orthorhombic ordered Mg₀.₂Hg₀.₈Se₀.₂Te₀.₈ in Imm2
functional: r2SCAN+rVV10
E_form: -0.36 eV/atom

monoclinic VAg₂LiS₃Se in Cm
functional: PET-OMAD-S (machine-learned potential)
E_form: -0.61 eV/atom

orthorhombic Sn₂IrCd in Cmcm
functional: DFT (LDA)
remark: doubtful: it includes the strain energy of another functional's geometry
E_form: -0.16 eV/atom

trigonal Cd₃Hg₃SSe₅ in P3m1
functional: vdW-DF-cx
E_form: -0.41 eV/atom

tetragonal Mo₂Mg₄N in I4/mmm
functional: TM
E_form: 0.43 eV/atom

Nb4MnCrB4 in P4/m
functional: rev-vdW-DF2
E_form: -0.67 eV/atom

Ni2Ag2In5Bi in P3m1
functional: DFT-r2SCAN
E_form: 0.00 eV/atom

trigonal Mg₂SrTe₃ in P3̄m1
functional: DFT-PBEsol
E_form: -1.10 eV/atom

YLuIn2O6 in P-3m1
functional: DFT (LDA)
remark: doubtful: it includes the strain energy of another functional's geometry
E_form: -2.90 eV/atom

hexagonal AlCuLa in P6̄m2
functional: DFT-r2SCAN
E_form: -0.32 eV/atom

Ni2MoS2Se4 in P3m1
functional: DFT-r2SCAN
remark: doubtful: it includes the strain energy of another functional's geometry
E_form: -0.37 eV/atom

orthorhombic CrScB₄ in Cmmm
functional: PET-OMat-S (machine-learned potential)
E_form: -0.70 eV/atom